{"compound": "tetragonal P4mm BaTiO3(001) slab between two Ni-terminated NiAl(001) contacts held at the same potential", "system": "16 cation planes thick, ending in TiO2 below and BaO above, CsCl-type NiAl strained to fit the film, abrupt single-domain model, polarized toward the top interface, reached by spontaneous reversal from the opposite polarity, at the interface that the polarization points toward", "method": "r2SCAN+rVV10", "remark": "not checked against measurements", "d(outermost film cations–first electrode plane) [Å]": 2.77, "buckling Δz of the first electrode plane [Å]": 0.15, "electrode Bader charge (half nearest the interface) [e/nm²]": -1.40, "average net Bader charge of the outermost O in the film [e]": -1.24, "maximum vertical offset Δz of the film's O from its outermost cations (positive toward the electrode) [Å]": -0.11}
{"compound": "short-circuited W(110)/wurtzite AlN(0001)/W(110) capacitor", "system": "12 cation planes thick, bcc W strained to fit the film, abrupt single-domain model, at the interface that the polarization points away from", "method": "r2SCAN+rVV10", "remark": "not checked against measurements", "d(outermost film cations–first electrode plane) [Å]": 2.62, "buckling Δz of the first electrode plane [Å]": 0.05, "electrode Bader charge (half nearest the interface) [e/nm²]": 4.08, "average net Bader charge of the outermost N in the film [e]": -2.16, "maximum vertical offset Δz of the film's N from its outermost cations (positive toward the electrode) [Å]": 0.73}
{"compound": "FE ZrO2(111) (Pca2_1) between (111)-oriented molybdenum plates with no voltage across them", "system": "6 cation planes thick, bcc Mo strained to fit the film, abrupt single-domain model, polarization counted from cubic fluorite, at the interface that the polarization points toward", "method": "r2SCAN+rVV10", "remark": "not checked against measurements; the electrode is strained by up to 6.8%", "d(outermost film cations–first electrode plane) [Å]": 2.65, "buckling Δz of the first electrode plane [Å]": 0.11, "electrode Bader charge (half nearest the interface) [e/nm²]": -0.06, "average net Bader charge of the outermost O in the film [e]": -1.32, "maximum vertical offset Δz of the film's O from its outermost cations (positive toward the electrode) [Å]": 0.82}
{"compound": "short-circuited metal-ferroelectric-metal capacitor of P4mm PbTiO3(001) with SrO-terminated SrRuO3(001) as the metal", "system": "17 cation planes thick, ending in TiO2, cubic perovskite SrRuO3 strained to fit the film, abrupt single-domain model, with Hf in place of all the outermost cations at its top interface, polarized toward the top interface, at the interface that the polarization points toward", "method": "r2SCAN+rVV10", "remark": "not checked against measurements", "d(outermost film cations–first electrode plane) [Å]": 2.19, "buckling Δz of the first electrode plane [Å]": 0.40, "electrode Bader charge (half nearest the interface) [e/nm²]": -1.26, "average net Bader charge of the outermost O in the film [e]": -1.34, "maximum vertical offset Δz of the film's O from its outermost cations (positive toward the electrode) [Å]": -0.38}
{"compound": "a shorted capacitor of polar (Pca21) HfO2 (001) between Mo(110) electrodes", "system": "8 cation planes thick, bcc Mo strained to fit the film, abrupt single-domain model, polarization counted from cubic fluorite, at the interface that the polarization points away from", "method": "r2SCAN+rVV10", "remark": "not checked against measurements", "d(outermost film cations–first electrode plane) [Å]": 2.80, "buckling Δz of the first electrode plane [Å]": 0.27, "electrode Bader charge (half nearest the interface) [e/nm²]": 3.15, "average net Bader charge of the outermost O in the film [e]": -1.24, "maximum vertical offset Δz of the film's O from its outermost cations (positive toward the electrode) [Å]": 1.49}
{"compound": "(001)-oriented polar orthorhombic Hf0.5Zr0.5O2 (space group Pca2_1) between short-circuited (111)-oriented platinum electrodes", "system": "8 cation planes thick, ordered alloy, fcc Pt strained to fit the film, abrupt single-domain model, polarization counted from cubic fluorite, at the interface that the polarization points away from", "method": "r2SCAN+rVV10", "remark": "not checked against measurements; the electrode is strained by up to 5.7%; an electrode reconstructed", "d(outermost film cations–first electrode plane) [Å]": 3.13, "buckling Δz of the first electrode plane [Å]": 0.08, "electrode Bader charge (half nearest the interface) [e/nm²]": 0.96, "average net Bader charge of the outermost O in the film [e]": -1.11, "maximum vertical offset Δz of the film's O from its outermost cations (positive toward the electrode) [Å]": 1.18}
{"compound": "(001)-oriented polar orthorhombic Hf0.5Zr0.5O2 (space group Pca2_1) between short-circuited (110)-oriented molybdenum electrodes", "system": "10 cation planes thick, ordered alloy, bcc Mo strained to fit the film, abrupt single-domain model, polarization counted from cubic fluorite, at the interface that the polarization points toward", "method": "r2SCAN+rVV10", "remark": "not checked against measurements; the film reconstructed here", "d(outermost film cations–first electrode plane) [Å]": 2.57, "buckling Δz of the first electrode plane [Å]": 0.30, "electrode Bader charge (half nearest the interface) [e/nm²]": 0.41, "average net Bader charge of the outermost O in the film [e]": -1.26, "maximum vertical offset Δz of the film's O from its outermost cations (positive toward the electrode) [Å]": 1.09}
{"compound": "(001)-oriented polar orthorhombic Hf0.5Zr0.5O2 (space group Pca2_1) between short-circuited (110)-oriented iridium electrodes", "system": "8 cation planes thick, ordered alloy, fcc Ir strained to fit the film, abrupt single-domain model, polarization counted from cubic fluorite, at the interface that the polarization points away from", "method": "r2SCAN+rVV10", "remark": "not checked against measurements", "d(outermost film cations–first electrode plane) [Å]": 2.86, "buckling Δz of the first electrode plane [Å]": 0.22, "electrode Bader charge (half nearest the interface) [e/nm²]": 1.24, "average net Bader charge of the outermost O in the film [e]": -1.13, "maximum vertical offset Δz of the film's O from its outermost cations (positive toward the electrode) [Å]": 1.46}